| Compound | Case | Theory | Remark | Result |
|---|---|---|---|---|
| the aqueous conversion of [Ru(NO3)(OH)3(H2O)2] (octahedral, triplet, ligand bound by 1 O) to [Ru(NO3)(OH)3(H2O)] (trigonal bipyramidal, singlet, ligand bound by 1 O) | balanced by liquid water; ligand, in any protonation state: nitrate | LC-ωPBE-D3(BJ)/SMD//B3LYP-D4 with no outer waters | not checked against measurements | standard Gibbs energy change at 25 °C -0.5 kJ/mol |
| a-InGaZnO (In:Ga:Zn = 1:4:1) | Ga atom (neighbours O at 1.78, 1.86 and 1.89 Å; H at 1.53 Å; nearest metal Zn at 3.21 Å; 1.53 Å from the defect) at an O vacancy holding one H (charge -1; as H on metal; the missing O was bonded to 3 Ga; nearest metals Ga at 1.6 Å, Ga at 1.7 Å, Ga at 2.1 Å, Ga at 3.4 Å and Ga at 3.5 Å) | r2SCAN | such values missed their lab check; a learned potential made the glass; metals trap two of the electrons, and in HSE06 such forms are almost never as stable as charge +1 | quadrupole coupling C_Q of ⁷¹Ga -28.2 MHz; field-gradient asymmetry η 0.68 |
| amorphous MgAl₂O₄ network | one N2 molecule, at one cell's lowest site, centred 2.28 Å from the nearest atom of the undisturbed glass, closest contact N to Mg 2.10 Å | rev-vdW-DF2 on r2SCAN+rVV10 geometries | not checked against measurements; a learned potential made the glass; bonds of the glass change | solution energy (from the free gas, negative if bound) 0.78 eV |
| SiO₂/Si₀.₇₅Ge₀.₂₅(001) strained to Si | Si vacancy (charge -2; 8.9 Å into the Si0.75Ge0.25 from the interface; nearest its centre are Si at 1.2 Å, Si at 2.1 Å and Si at 2.1 Å) in a stack | PBEsol on HSE06 geometries | atoms' shifts narrowly missed their lab check; one small model of the interface; the alloy is an ordered stand-in | initial-state Si 2p binding-energy shift caused by the defect (one atom 1.2 Å from the defect's centre) 0.45 eV; initial-state Si 2p binding-energy shift caused by the defect (mean over 2 atoms 2.1 Å from the defect's centre) -0.56 eV; initial-state Ge 2p binding-energy shift caused by the defect (one atom 2.1 Å from the defect's centre) -0.70 eV; initial-state Si 2p binding-energy shift caused by the defect (one atom 3.5 Å from the defect's centre) -0.48 eV; initial-state Ge 2p binding-energy shift caused by the defect (one atom 3.5 Å from the defect's centre) -0.77 eV; initial-state Si 2p binding-energy shift caused by the defect (one atom 3.6 Å from the defect's centre, the lower in value of 2 sorts there) -0.42 eV |